Computed values

At the r2SCAN+rVV10 level, HfCl4 adsorbed on a full inhibitor layer of benzenethiol (bound by PhSH → C6H5S* + ½ H2; 2.0 per nm²) on bare W(110) slab (1.48 nm² supercell) shows a shortest distance from the molecule's Hf to an inhibitor's C of 2.51 Å, a height of the precursor's Hf above the undisturbed layer's top heavy atom of 2.5 Å and a net Bader charge of the adsorbed molecule of -0.13 e. According to r2SCAN+rVV10, HfCl4 adsorbed on a full inhibitor layer of phenylphosphonic acid (bound by PhPO3H2 → PC6H6O3* + ½ H2; 4.7 per nm²) on bare Cu(111) slab (1.48 nm² supercell) has a shortest distance from the molecule's Hf to an inhibitor's C of 3.03 Å, a height of the precursor's Hf above the undisturbed layer's top heavy atom of 2.4 Å and a net Bader charge of the adsorbed molecule of -0.04 e.